Relaxed structures from a DFT study of Cr on Si's site at the Si core of the basal 30° Shockley partial in SiC (P63mc)

They can include metastable forms and reference structures, such as a clean host or a free molecule. Learned potentials proposed many of the starting structures, and made any amorphous part.

The defect in the dipole's cell (C448CrSi447, charge +2, net moment 2 μB), relaxed in r2SCAN:
896
Lattice="19.1785 -20.1684 -0.681 18.2296 20.1684 0.7312 0 0 12.3107" pbc="T T T"
C 20.709 -0.314 0.029
Si 11.87 0.265 0.049
Si 17.149 0.311 0.04
Si 20.814 -2.204 0.145
C 15.401 -0.33 0.093
C 17.268 -17.956 0.178
Si 20.836 -17.333 0.187
C 20.886 -15.442 0.243
C 20.896 -5.355 0.247
Si 19.103 -4.731 0.234
C 19.053 -2.835 0.166
C 24.431 -2.802 0.199
Si 15.493 -2.219 0.197
Si 26.205 -2.156 0.219
C 15.552 -15.432 0.278
Si 19.116 -14.808 0.253
C 19.14 -12.913 0.287
C 24.502 -12.928 0.31
Si 15.587 -12.284 0.322
Si 20.926 -12.291 0.288
C 15.592 -10.402 0.324
C 20.931 -10.399 0.301
Si 17.37 -9.771 0.301
Si 22.713 -9.767 0.322
C 17.362 -7.878 0.285
C 22.705 -7.864 0.318
Si 15.582 -7.259 0.3
Si 20.917 -7.248 0.286
C 15.563 -5.375 0.274
Si 13.782 -4.755 0.313
Si 24.469 -4.707 0.283
C 13.744 -2.862 0.278
Si 10.25 -2.317 0.337
C 13.805 -12.901 0.363
C 10.257 -10.389 0.429
C 26.288 -10.407 0.381
Si 12.037 -9.77 0.376
Si 28.071 -9.776 0.445
C 12.033 -7.891 0.357
Si 10.253 -7.283 0.418
Si 26.282 -7.227 0.39
C 10.249 -5.413 0.422
C 26.275 -5.311 0.36
C 28.066 -7.858 0.468
Si 8.479 -4.783 0.495
Si 29.887 -4.699 0.523
C 8.486 -2.906 0.533
C 31.664 -5.343 0.581
C 29.914 -2.772 0.566
Si 4.997 -2.221 0.645
Si 8.667 0.247 0.589
C 3.217 -2.844 0.658
Si 31.743 -2.184 0.661
C 5.071 -0.328 0.743
C 31.877 -0.294 0.8
Si 3.324 0.312 0.769
Si 35.417 0.324 0.816
Cr 30.019 0.296 0.861
C 3.424 2.202 0.866
Si 7.051 2.786 0.934
Si 33.746 2.852 0.948
C 8.848 2.114 0.987
C 30.201 2.28 1.032
C 7.09 4.684 0.992
Si 5.304 5.335 0.96
Si 7.112 7.855 1.037
Si 28.488 2.989 1.149
Si 10.699 5.294 1.12
Si 32.022 5.382 1.065
C 10.691 7.21 1.12
C 28.484 4.837 1.169
Si 26.706 5.434 1.25
C 26.706 7.303 1.238
Si 12.473 7.85 1.203
Si 28.487 7.912 1.176
C 12.464 9.753 1.211
Si 24.925 10.404 1.23
C 24.928 12.282 1.224
Si 12.47 12.921 1.238
C 24.999 2.257 1.337
C 12.499 4.683 1.258
C 23.182 4.755 1.334
Si 16.077 5.35 1.33
C 16.054 7.246 1.283
C 21.384 7.266 1.314
Si 17.827 7.877 1.305
Si 23.151 7.903 1.29
C 17.818 9.766 1.291
C 23.149 9.778 1.268
Si 14.248 10.389 1.257
Si 19.595 10.401 1.292
C 14.25 12.294 1.274
C 19.602 12.294 1.297
Si 17.826 12.916 1.303
Si 23.157 12.911 1.269
C 17.848 14.807 1.33
C 23.172 14.792 1.298
Si 16.079 15.439 1.325
Si 21.409 15.432 1.332
C 14.344 2.189 1.427
C 19.711 2.215 1.442
Si 12.525 2.785 1.355
Si 17.917 2.838 1.436
Si 23.217 2.873 1.389
C 17.868 4.726 1.364
Si 21.4 5.377 1.351
C 16.124 17.337 1.38
Si 17.919 17.964 1.403
Si 25.063 0.365 1.478
C 17.995 19.86 1.48
C 18.067 -0.322 1.588
C 23.348 -0.299 1.556
Si 14.455 0.298 1.605
Si 19.81 0.321 1.553
C 19.929 -17.959 1.71
Si 18.17 -17.327 1.727
C 16.397 -2.846 1.737
C 21.732 -2.824 1.705
Si 18.151 -2.211 1.694
Si 23.496 -2.189 1.703
C 12.666 -0.352 1.697
C 18.215 -15.439 1.786
Si 16.45 -14.801 1.817
Si 21.794 -14.816 1.791
C 21.818 -12.917 1.824
Si 18.254 -12.288 1.831
Si 23.607 -12.298 1.847
C 18.26 -10.401 1.839
Si 20.039 -9.769 1.837
C 14.695 -7.88 1.848
C 20.031 -7.872 1.826
Si 18.247 -7.253 1.818
C 18.226 -5.364 1.784
C 23.581 -5.337 1.823
Si 16.441 -4.739 1.796
Si 21.779 -4.723 1.78
C 27.198 -2.73 1.823
Si 12.829 -2.234 1.809
C 16.47 -12.911 1.852
Si 12.926 -12.269 1.914
C 12.928 -10.396 1.907
C 23.609 -10.399 1.867
Si 14.704 -9.768 1.866
Si 25.393 -9.768 1.911
C 25.386 -7.854 1.918
Si 12.913 -7.264 1.884
Si 23.595 -7.238 1.861
C 12.895 -5.379 1.868
Si 11.114 -4.756 1.944
Si 27.186 -4.673 1.902
Si 9.364 -9.771 1.977
C 9.362 -7.898 1.963
Si 7.589 -7.274 2.023
Si 28.966 -7.233 2.023
C 7.597 -5.4 2.044
C 28.973 -5.317 2.035
C 11.068 -2.831 1.951
Si 5.837 -4.749 2.102
Si 32.58 -4.724 2.142
Si 7.665 -2.259 2.115
Si 29.036 -2.184 2.134
C 5.875 -2.856 2.159
C 32.623 -2.821 2.2
Si 2.346 -2.208 2.207
Si 34.429 -2.199 2.245
C 7.826 -0.367 2.193
C 2.415 -0.314 2.284
C 34.514 -0.303 2.342
Si 0.664 0.319 2.303
Si 6.025 0.286 2.272
Si 32.761 0.344 2.37
Si 27.655 0.554 2.392
C 6.125 2.174 2.44
Si 4.344 2.818 2.423
C 29.227 -0.335 2.532
C 32.85 2.227 2.483
C 4.394 4.712 2.482
Si 9.782 2.725 2.618
Si 31.11 2.878 2.556
C 9.793 4.644 2.623
C 31.128 4.761 2.615
Si 8.002 5.306 2.555
C 8.009 7.219 2.581
Si 9.793 7.844 2.649
C 27.62 2.371 2.712
Si 29.376 5.43 2.694
C 29.376 7.299 2.708
C 9.787 9.753 2.674
Si 11.569 10.388 2.739
Si 25.851 2.934 2.837
C 25.828 4.795 2.809
Si 13.396 5.328 2.799
C 13.377 7.23 2.758
C 24.043 7.284 2.827
Si 15.154 7.865 2.809
Si 20.492 7.888 2.85
Si 25.815 7.911 2.783
C 15.144 9.76 2.802
C 20.486 9.772 2.83
C 25.815 9.779 2.762
Si 16.925 10.395 2.826
Si 22.261 10.405 2.811
C 11.568 12.3 2.763
C 16.93 12.292 2.837
C 22.266 12.292 2.811
Si 15.152 12.914 2.822
Si 20.494 12.916 2.836
C 15.174 14.81 2.849
C 11.609 2.135 2.897
C 15.194 4.713 2.87
C 20.53 4.736 2.903
Si 18.744 5.363 2.896
Si 24.05 5.405 2.854
C 18.722 7.256 2.852
C 20.514 14.802 2.864
Si 18.747 15.436 2.879
C 18.789 17.331 2.933
C 26.068 -0.243 3.03
C 17.042 2.206 2.984
C 22.364 2.23 2.95
Si 15.24 2.824 2.955
Si 20.575 2.85 2.966
C 15.409 -0.334 3.138
C 20.716 -0.312 3.117
Si 17.153 0.311 3.099
Si 22.455 0.339 3.074
C 19.056 -2.833 3.247
Si 20.817 -2.203 3.225
C 17.27 -17.956 3.257
Si 20.838 -17.333 3.262
C 20.887 -15.443 3.32
Si 19.116 -14.808 3.33
C 15.564 -5.375 3.349
C 20.897 -5.354 3.326
Si 19.103 -4.73 3.313
C 13.745 -2.867 3.335
C 24.451 -2.789 3.272
Si 15.493 -2.222 3.263
Si 26.233 -2.136 3.292
Si 11.794 0.254 3.297
C 15.554 -15.431 3.357
C 13.807 -12.899 3.442
C 19.141 -12.913 3.364
C 24.5 -12.926 3.388
Si 15.588 -12.283 3.399
Si 20.927 -12.291 3.365
C 15.593 -10.402 3.399
C 20.932 -10.399 3.379
Si 17.37 -9.77 3.378
Si 22.713 -9.768 3.4
C 12.033 -7.892 3.434
C 17.362 -7.878 3.362
C 22.705 -7.864 3.396
Si 15.583 -7.26 3.377
Si 20.917 -7.247 3.364
C 26.281 -5.305 3.433
Si 13.783 -4.757 3.386
Si 24.476 -4.699 3.358
C 10.257 -10.39 3.508
C 26.288 -10.407 3.458
Si 12.037 -9.771 3.453
Si 28.071 -9.776 3.522
C 28.066 -7.858 3.545
Si 10.253 -7.284 3.486
Si 26.284 -7.224 3.465
C 10.248 -5.415 3.492
Si 8.476 -4.789 3.583
Si 29.898 -4.72 3.608
C 8.474 -2.917 3.644
Si 10.229 -2.316 3.598
C 31.673 -5.354 3.659
C 3.217 -2.844 3.729
C 29.943 -2.82 3.666
Si 4.999 -2.221 3.714
Si 31.757 -2.194 3.749
C 5.08 -0.327 3.787
Si 3.328 0.312 3.826
Si 8.594 0.262 3.838
C 31.882 -0.296 3.906
Si 35.421 0.324 3.898
C 3.426 2.201 3.941
Si 30.166 0.368 3.963
Si 7.036 2.801 4.019
Si 33.75 2.853 4.026
Si 5.301 5.34 4.038
C 8.813 2.138 4.083
C 30.222 2.246 4.103
C 7.082 4.694 4.071
Si 32.026 5.386 4.144
Si 7.112 7.855 4.114
C 10.219 -0.506 4.16
Si 28.508 2.949 4.212
Si 10.701 5.294 4.194
C 10.692 7.21 4.196
C 12.505 4.687 4.329
C 28.487 4.803 4.251
Si 26.711 5.423 4.326
C 26.71 7.294 4.316
Si 12.474 7.849 4.28
Si 28.487 7.911 4.256
C 12.465 9.752 4.288
C 23.15 9.777 4.346
Si 14.249 10.387 4.335
Si 24.925 10.404 4.308
C 24.929 12.282 4.301
Si 12.474 12.915 4.316
Si 23.157 12.911 4.345
C 25.007 2.27 4.412
Si 12.538 2.795 4.427
C 17.867 4.725 4.442
C 23.185 4.755 4.411
Si 16.076 5.348 4.408
Si 21.401 5.378 4.428
C 16.053 7.245 4.361
C 21.385 7.266 4.392
Si 17.827 7.877 4.383
Si 23.152 7.901 4.367
C 17.818 9.766 4.368
Si 19.595 10.401 4.37
C 14.253 12.29 4.352
C 19.602 12.293 4.375
Si 17.826 12.915 4.381
C 17.849 14.806 4.409
C 23.173 14.793 4.371
Si 16.08 15.438 4.403
Si 21.409 15.432 4.407
Si 25.12 0.397 4.527
C 14.36 2.191 4.499
C 19.71 2.215 4.52
Si 17.915 2.836 4.514
Si 23.218 2.876 4.465
C 16.125 17.336 4.459
Si 17.921 17.964 4.482
C 23.4 -0.293 4.633
Si 19.804 0.321 4.633
C 17.997 19.859 4.561
C 18.051 -0.32 4.667
Si 14.539 0.298 4.668
C 19.933 -17.961 4.788
Si 18.173 -17.328 4.806
C 16.387 -2.842 4.815
C 21.744 -2.819 4.781
Si 18.145 -2.209 4.772
Si 23.514 -2.187 4.778
C 12.85 -0.367 4.754
C 18.216 -15.439 4.864
Si 16.452 -14.801 4.896
Si 21.791 -14.812 4.87
C 16.471 -12.91 4.93
C 21.817 -12.915 4.902
Si 18.254 -12.288 4.909
Si 23.606 -12.298 4.925
C 18.259 -10.401 4.916
C 23.609 -10.399 4.945
Si 14.708 -9.775 4.944
Si 20.039 -9.769 4.915
C 14.705 -7.893 4.925
C 20.029 -7.872 4.904
Si 18.245 -7.253 4.896
Si 23.597 -7.237 4.937
C 12.928 -5.418 4.946
C 18.223 -5.363 4.862
C 23.585 -5.335 4.898
Si 16.436 -4.737 4.874
Si 21.784 -4.72 4.857
C 27.2 -2.733 4.903
Si 12.875 -2.26 4.883
Si 12.926 -12.271 4.992
C 12.927 -10.397 4.985
Si 25.393 -9.768 4.988
C 9.364 -7.891 5.041
C 25.387 -7.852 4.994
Si 12.93 -7.284 4.962
Si 11.154 -4.836 5.018
Si 27.187 -4.678 4.978
C 11.169 -3.008 5.02
Si 9.365 -9.767 5.055
Si 7.587 -7.275 5.102
Si 28.965 -7.239 5.102
C 7.589 -5.405 5.124
C 28.972 -5.327 5.115
Si 5.828 -4.755 5.181
Si 32.583 -4.73 5.221
C 5.842 -2.869 5.238
Si 7.602 -2.251 5.196
Si 29.031 -2.186 5.181
C 32.631 -2.829 5.283
Si 2.354 -2.209 5.285
Si 34.435 -2.204 5.326
C 7.614 -0.358 5.292
C 2.435 -0.314 5.361
C 29.188 -0.278 5.439
C 34.524 -0.307 5.427
Si 0.675 0.318 5.382
Si 5.928 0.302 5.363
Si 32.783 0.334 5.45
C 6.1 2.188 5.52
Si 4.334 2.83 5.503
C 32.854 2.221 5.562
Si 31.119 2.88 5.63
C 4.388 4.719 5.56
Si 8.004 5.307 5.632
Si 9.8 2.738 5.685
C 9.798 4.651 5.7
C 31.13 4.755 5.69
C 8.009 7.219 5.659
Si 9.794 7.843 5.726
Si 27.629 0.537 5.762
C 27.606 2.333 5.783
Si 29.375 5.418 5.771
C 13.375 7.228 5.837
C 29.375 7.289 5.785
C 9.787 9.752 5.751
C 25.817 9.778 5.839
Si 11.57 10.386 5.817
C 11.569 12.298 5.84
C 10.245 -0.515 5.899
Si 25.832 2.935 5.924
C 25.829 4.791 5.889
Si 13.394 5.324 5.88
Si 24.049 5.404 5.933
C 18.723 7.255 5.93
C 24.045 7.282 5.905
Si 15.154 7.864 5.887
Si 20.492 7.888 5.927
Si 25.817 7.908 5.86
C 15.143 9.758 5.881
C 20.486 9.772 5.908
Si 16.925 10.394 5.904
Si 22.261 10.406 5.889
C 16.93 12.291 5.915
C 22.268 12.293 5.888
Si 15.153 12.912 5.9
Si 20.495 12.917 5.914
C 15.176 14.807 5.928
C 20.516 14.803 5.942
C 11.639 2.154 5.957
C 22.368 2.23 6.026
Si 15.236 2.823 6.035
Si 20.577 2.85 6.043
C 15.192 4.712 5.95
C 20.532 4.736 5.979
Si 18.745 5.362 5.972
Si 18.749 15.436 5.957
C 18.794 17.332 6.011
Si 22.471 0.34 6.147
C 17.039 2.206 6.065
C 15.4 -0.33 6.248
C 20.728 -0.311 6.186
C 26.071 -0.265 6.166
Si 11.869 0.265 6.204
Si 17.148 0.312 6.196
C 17.272 -17.957 6.336
Si 20.837 -17.333 6.342
C 19.059 -2.833 6.321
Si 20.821 -2.202 6.299
C 15.554 -15.433 6.434
C 20.887 -15.443 6.398
Si 19.117 -14.807 6.409
C 19.141 -12.913 6.442
Si 20.927 -12.291 6.443
C 17.362 -7.878 6.441
Si 20.917 -7.247 6.44
C 15.563 -5.375 6.429
C 20.899 -5.353 6.401
Si 19.105 -4.73 6.388
Si 24.475 -4.705 6.436
C 13.744 -2.862 6.433
C 24.451 -2.794 6.353
Si 15.493 -2.219 6.353
Si 26.234 -2.171 6.386
C 13.807 -12.902 6.519
C 24.501 -12.929 6.465
Si 15.589 -12.283 6.478
C 15.592 -10.402 6.48
C 20.932 -10.399 6.456
C 26.287 -10.408 6.536
Si 12.037 -9.771 6.532
Si 17.37 -9.77 6.457
Si 22.713 -9.767 6.477
C 12.033 -7.892 6.513
C 22.706 -7.863 6.472
Si 15.582 -7.26 6.455
Si 26.283 -7.227 6.542
C 26.28 -5.308 6.511
Si 13.782 -4.755 6.468
Si 10.25 -2.317 6.492
C 10.256 -10.392 6.584
Si 28.07 -9.778 6.6
C 28.066 -7.862 6.623
Si 10.252 -7.283 6.574
C 10.249 -5.413 6.577
C 31.668 -5.351 6.737
Si 8.478 -4.783 6.65
Si 29.892 -4.715 6.68
C 8.486 -2.906 6.689
C 29.928 -2.802 6.729
Si 8.666 0.247 6.745
C 3.217 -2.844 6.814
Si 4.997 -2.221 6.801
Si 31.749 -2.2 6.82
C 5.072 -0.328 6.899
Si 3.324 0.312 6.925
C 31.851 -0.298 6.962
Si 35.425 0.322 6.977
Si 30.137 0.377 7.014
C 3.424 2.202 7.022
C 8.848 2.114 7.142
Si 7.051 2.785 7.089
Si 33.751 2.851 7.105
C 7.09 4.683 7.147
Si 5.304 5.335 7.115
C 30.215 2.247 7.17
Si 32.026 5.383 7.222
Si 7.112 7.854 7.192
Si 28.504 2.94 7.312
C 28.479 4.79 7.327
Si 10.699 5.294 7.275
C 10.691 7.21 7.276
Si 28.487 7.909 7.331
C 12.499 4.683 7.413
Si 26.707 5.421 7.409
C 16.054 7.246 7.439
C 26.709 7.292 7.394
Si 12.473 7.849 7.358
Si 23.152 7.9 7.445
C 12.465 9.752 7.366
C 17.818 9.766 7.446
C 23.15 9.776 7.423
Si 14.249 10.387 7.412
Si 19.595 10.401 7.447
Si 24.925 10.402 7.385
C 14.252 12.291 7.429
C 24.928 12.281 7.379
Si 12.472 12.916 7.393
Si 23.157 12.911 7.424
C 25.003 2.264 7.496
Si 12.525 2.785 7.511
Si 23.214 2.875 7.546
C 17.868 4.726 7.519
C 23.185 4.755 7.489
Si 16.077 5.35 7.485
Si 21.4 5.378 7.506
C 21.385 7.266 7.469
Si 17.827 7.877 7.461
C 19.602 12.293 7.452
Si 17.827 12.915 7.458
C 17.85 14.805 7.486
C 23.172 14.792 7.453
Si 16.081 15.436 7.482
Si 21.409 15.432 7.487
C 16.128 17.333 7.539
C 14.344 2.189 7.582
C 19.711 2.215 7.595
Si 17.917 2.838 7.59
Si 17.923 17.963 7.56
C 18 19.859 7.639
C 18.068 -0.322 7.739
C 23.388 -0.296 7.715
Si 19.812 0.322 7.705
Si 25.103 0.391 7.65
Si 18.152 -2.211 7.848
Si 14.454 0.298 7.76
C 19.931 -17.959 7.866
Si 18.172 -17.326 7.884
C 18.216 -15.438 7.942
Si 21.794 -14.816 7.947
C 18.227 -5.364 7.939
Si 21.781 -4.722 7.934
C 16.398 -2.846 7.891
C 21.74 -2.82 7.859
Si 23.508 -2.19 7.859
C 12.666 -0.352 7.852
Si 16.452 -14.8 7.973
C 16.471 -12.911 8.007
C 21.818 -12.917 7.98
Si 18.254 -12.288 7.987
Si 23.607 -12.298 8.002
C 18.26 -10.401 7.994
C 23.609 -10.399 8.022
Si 14.703 -9.769 8.022
Si 20.039 -9.769 7.992
C 14.694 -7.88 8.003
C 20.031 -7.872 7.98
Si 12.913 -7.264 8.039
Si 18.247 -7.253 7.973
Si 23.596 -7.239 8.015
C 12.894 -5.379 8.024
C 23.582 -5.337 7.975
Si 16.441 -4.739 7.95
C 27.191 -2.745 7.987
Si 12.829 -2.234 7.964
Si 12.925 -12.272 8.068
C 12.926 -10.398 8.062
Si 9.364 -9.771 8.132
Si 25.393 -9.769 8.065
C 9.362 -7.899 8.118
C 25.386 -7.855 8.071
Si 11.113 -4.757 8.099
Si 27.184 -4.686 8.06
C 11.068 -2.832 8.106
Si 7.588 -7.274 8.178
Si 28.965 -7.239 8.179
C 7.597 -5.4 8.199
C 28.97 -5.327 8.189
Si 5.837 -4.749 8.258
Si 32.58 -4.728 8.298
C 5.875 -2.856 8.314
Si 7.665 -2.259 8.27
Si 29.019 -2.19 8.253
C 7.826 -0.368 8.348
C 32.624 -2.825 8.358
Si 2.347 -2.209 8.363
Si 34.431 -2.204 8.403
C 2.417 -0.314 8.441
Si 6.025 0.286 8.428
C 29.16 -0.276 8.471
C 34.511 -0.306 8.497
Si 0.668 0.319 8.46
Si 32.764 0.334 8.523
C 6.125 2.174 8.595
C 32.847 2.22 8.637
Si 4.345 2.818 8.579
C 4.394 4.712 8.638
Si 31.111 2.877 8.713
Si 8.002 5.306 8.711
C 8.008 7.219 8.736
Si 9.782 2.725 8.773
C 9.793 4.644 8.778
C 31.126 4.753 8.765
Si 9.793 7.844 8.804
C 9.787 9.752 8.83
C 27.6 2.325 8.879
Si 29.373 5.418 8.85
C 13.376 7.23 8.913
C 29.374 7.289 8.858
Si 25.816 7.909 8.938
C 25.815 9.777 8.916
Si 11.57 10.386 8.895
C 11.568 12.298 8.918
Si 27.632 0.526 8.97
Si 25.827 2.931 9.015
C 15.194 4.713 9.025
C 25.828 4.789 8.97
Si 13.396 5.328 8.954
Si 24.048 5.404 9.013
C 18.722 7.256 9.007
C 24.044 7.282 8.983
Si 15.154 7.865 8.965
Si 20.492 7.888 9.005
C 15.144 9.759 8.958
C 20.486 9.771 8.986
Si 16.925 10.394 8.982
Si 22.26 10.405 8.966
C 16.93 12.292 8.992
C 22.267 12.291 8.966
Si 15.152 12.913 8.978
Si 20.494 12.916 8.992
C 15.174 14.808 9.005
C 20.514 14.802 9.02
Si 18.748 15.436 9.035
C 11.609 2.135 9.053
C 17.042 2.206 9.138
C 22.361 2.229 9.103
Si 15.24 2.824 9.11
Si 20.573 2.85 9.121
C 20.53 4.736 9.057
Si 18.744 5.363 9.051
C 18.791 17.33 9.09
C 26.047 -0.273 9.248
Si 22.453 0.338 9.228
C 15.409 -0.334 9.292
C 20.713 -0.313 9.262
Si 17.152 0.311 9.252
C 17.269 -17.956 9.411
Si 20.838 -17.333 9.418
C 19.055 -2.834 9.4
C 24.44 -2.799 9.431
Si 15.493 -2.222 9.417
Si 20.816 -2.203 9.378
C 15.553 -15.432 9.51
C 20.888 -15.443 9.475
Si 19.117 -14.808 9.486
C 19.141 -12.913 9.52
C 24.499 -12.926 9.543
Si 20.927 -12.291 9.521
C 20.932 -10.399 9.534
Si 17.37 -9.771 9.533
C 17.362 -7.879 9.517
C 22.705 -7.864 9.55
Si 15.583 -7.26 9.532
Si 20.917 -7.248 9.518
C 15.564 -5.375 9.503
C 20.897 -5.354 9.479
Si 13.783 -4.757 9.541
Si 19.103 -4.73 9.467
Si 24.471 -4.708 9.515
C 13.745 -2.867 9.49
Si 26.22 -2.175 9.469
Si 11.794 0.255 9.453
C 13.806 -12.902 9.596
Si 15.588 -12.284 9.554
C 15.592 -10.403 9.554
C 26.287 -10.407 9.614
Si 12.037 -9.771 9.608
Si 22.713 -9.768 9.555
C 12.033 -7.892 9.59
Si 10.253 -7.284 9.641
Si 26.281 -7.23 9.62
C 10.248 -5.415 9.647
C 26.275 -5.315 9.588
C 10.257 -10.39 9.661
Si 28.071 -9.777 9.678
C 28.066 -7.86 9.701
Si 8.476 -4.789 9.739
C 31.666 -5.349 9.814
Si 29.888 -4.713 9.756
C 8.474 -2.917 9.799
C 29.917 -2.803 9.799
Si 10.229 -2.316 9.753
C 3.218 -2.844 9.885
Si 4.999 -2.221 9.87
Si 31.737 -2.197 9.897
C 5.081 -0.327 9.942
C 31.835 -0.296 10.036
Si 3.329 0.311 9.982
Si 8.594 0.262 9.994
Si 35.421 0.324 10.05
Si 30.115 0.377 10.106
C 3.427 2.201 10.097
C 8.813 2.138 10.239
C 30.202 2.25 10.249
Si 7.037 2.801 10.174
Si 33.748 2.853 10.182
C 7.082 4.694 10.227
Si 5.301 5.34 10.193
C 10.22 -0.506 10.316
Si 10.701 5.294 10.349
Si 32.024 5.381 10.3
Si 7.112 7.854 10.27
Si 28.487 2.954 10.408
C 28.482 4.806 10.402
C 10.691 7.21 10.352
Si 12.474 7.849 10.436
Si 28.486 7.911 10.408
C 12.465 9.752 10.444
C 12.505 4.687 10.485
Si 26.707 5.427 10.488
C 16.053 7.245 10.517
C 21.384 7.266 10.547
C 26.708 7.297 10.471
Si 17.827 7.877 10.539
Si 23.151 7.902 10.523
C 17.817 9.766 10.524
C 23.149 9.778 10.5
Si 14.248 10.388 10.49
Si 19.595 10.401 10.525
Si 24.925 10.404 10.462
C 14.251 12.292 10.507
C 19.602 12.293 10.53
C 24.928 12.283 10.455
Si 12.471 12.918 10.471
Si 17.826 12.915 10.536
Si 23.157 12.911 10.5
C 23.173 14.793 10.526
C 24.991 2.259 10.574
Si 12.538 2.795 10.582
Si 23.211 2.873 10.624
C 17.866 4.725 10.597
C 23.181 4.755 10.567
Si 16.075 5.348 10.563
Si 21.399 5.378 10.584
C 17.849 14.806 10.564
Si 16.079 15.437 10.559
Si 21.409 15.432 10.562
C 16.126 17.335 10.616
Si 17.921 17.963 10.637
Si 25.079 0.373 10.734
C 14.361 2.191 10.654
C 19.708 2.214 10.674
Si 17.914 2.836 10.669
C 17.996 19.859 10.716
C 18.048 -0.321 10.819
C 23.359 -0.297 10.78
Si 14.54 0.297 10.823
Si 19.799 0.32 10.783
C 19.932 -17.96 10.943
C 21.733 -2.824 10.936
Si 18.144 -2.21 10.926
Si 23.497 -2.188 10.936
C 12.851 -0.367 10.909
Si 18.171 -17.327 10.96
C 18.215 -15.439 11.019
Si 21.791 -14.812 11.025
C 18.223 -5.364 11.017
Si 16.436 -4.737 11.029
Si 21.779 -4.723 11.013
C 16.386 -2.842 10.97
Si 12.875 -2.261 11.038
Si 16.45 -14.801 11.051
C 16.47 -12.91 11.084
C 21.817 -12.915 11.058
Si 12.926 -12.268 11.146
Si 18.254 -12.288 11.064
Si 23.606 -12.298 11.081
C 12.928 -10.395 11.139
C 18.259 -10.401 11.071
C 23.609 -10.399 11.1
Si 14.708 -9.774 11.099
Si 20.038 -9.769 11.07
Si 25.392 -9.769 11.144
C 14.706 -7.893 11.081
C 20.03 -7.872 11.058
Si 12.93 -7.284 11.117
Si 18.245 -7.253 11.051
Si 23.595 -7.24 11.093
C 12.928 -5.418 11.101
C 23.58 -5.34 11.054
Si 27.176 -4.688 11.137
C 27.17 -2.763 11.06
Si 9.365 -9.767 11.21
C 9.365 -7.89 11.196
C 25.386 -7.854 11.151
Si 11.154 -4.836 11.174
C 11.169 -3.008 11.176
Si 7.587 -7.275 11.257
Si 28.964 -7.235 11.257
C 7.589 -5.405 11.28
C 28.968 -5.321 11.268
Si 5.828 -4.755 11.336
Si 28.982 -2.181 11.31
Si 32.578 -4.724 11.374
C 5.842 -2.869 11.394
C 32.621 -2.822 11.43
Si 7.602 -2.251 11.352
Si 2.353 -2.209 11.44
C 7.614 -0.358 11.448
Si 34.427 -2.2 11.477
C 2.434 -0.313 11.516
C 29.043 -0.296 11.455
Si 0.674 0.318 11.536
Si 5.928 0.303 11.519
C 34.512 -0.303 11.568
Si 32.761 0.343 11.598
C 6.101 2.188 11.676
C 32.848 2.225 11.711
Si 4.334 2.83 11.659
C 4.388 4.72 11.716
Si 9.8 2.738 11.841
Si 31.104 2.863 11.798
C 31.125 4.753 11.842
Si 8.004 5.307 11.788
C 8.009 7.22 11.814
C 27.588 2.383 11.945
C 9.798 4.651 11.855
Si 29.376 5.429 11.925
C 29.376 7.298 11.935
Si 9.794 7.844 11.882
C 9.787 9.752 11.907
C 25.819 4.802 12.045
Si 13.394 5.324 12.036
C 13.375 7.228 11.992
Si 15.154 7.865 12.043
Si 25.814 7.913 12.015
C 15.143 9.759 12.036
C 25.816 9.782 11.993
Si 11.569 10.388 11.973
Si 22.261 10.406 12.044
C 11.568 12.3 11.996
C 22.268 12.293 12.043
C 10.245 -0.515 12.055
C 11.64 2.154 12.112
Si 25.83 2.943 12.077
C 15.192 4.712 12.106
C 20.529 4.736 12.135
Si 18.744 5.363 12.128
Si 24.045 5.409 12.089
C 18.722 7.256 12.085
C 24.041 7.287 12.06
Si 20.492 7.888 12.083
C 20.486 9.772 12.063
Si 16.924 10.394 12.06
C 16.929 12.292 12.07
Si 15.151 12.914 12.056
Si 20.494 12.917 12.069
C 15.173 14.81 12.082
C 20.516 14.803 12.098
Si 18.749 15.437 12.112
C 17.04 2.206 12.221
C 22.36 2.229 12.183
Si 15.236 2.823 12.191
Si 20.574 2.85 12.199
C 18.794 17.332 12.167
C 25.965 -0.28 12.271
Si 22.447 0.336 12.3
Si 27.607 0.566 12.261
